Formula  Case  Method  Work function [eV]
barium silicide BaSi2  film with its surfaces parallel to the (11-20) planes, thickness of about 10 Å, with substitution of the outermost Ba by Sr  WC  3.56